[r2SCAN's bands fitted to HSE06's (with spin-orbit coupling)] Mg3HgTe4 in I-42m, temperature: 900, bands: hse06, carriers: holes, doping: 19: band gap used in the calculation (HSE06 with spin-orbit coupling) = 2.03 eV
[HSE06] Cu₂ZnGeTeS₃ in P1: calculated band gap = 1.52 eV
[r2SCAN+U] chromium(III) tantalate in P2/c: largest atom-resolved magnetic moment = 2.44 μB, spontaneous magnetization = 0.00 T, E(lowest non-FM order) − E(FM) = -2 meV per magnetic atom
[Boltzmann equation in the hybrid HSE06] orthorhombic chromium orthovanadate in Cmcm (remark: without scattering by spins): lattice thermal conductivity anisotropy κ_max/κ_min at 300 K (HSE06) = 1.12, lowest principal lattice thermal conductivity κ_lat at T = 300 K with the HSE06 hybrid functional = 26.75 W/(m K), average lattice thermal conductivity at 300 K from the Boltzmann transport equation (HSE06) = 28.36 W/(m K)
[r2SCAN] ordered Sn₀.₂₅Ge₀.₇₅O₂ in P3₂21: density ρ = 4.47 g/cc, signed distance to the hull of all other phases (positive above) = 145 meV atom⁻¹, cohesive energy of the solid = 4.82 eV/atom
[r2SCAN] CaMgPt in Pnma: density ρ = 6.64 g/cc, signed distance to the hull of all other phases (positive above) = -48 meV atom⁻¹, cohesive energy of the solid = 4.03 eV/atom, DOS(EF) = 0.34 per eV per atom
[r2SCAN+DMFT at 600 K with a fixed double counting, paramagnetic, with an assumed rate for phonons] MnCd in Pm3̄m: electrical resistivity at 600 K from dynamical mean-field theory = 185 μΩ cm, paramagnetic DMFT Seebeck coefficient at 600 K = 33 μV K⁻¹
[r2SCAN] Ni₂In₃ in P3̄m1, (0001) face, spin polarization neglected: γ_surf = 1.21 J/m²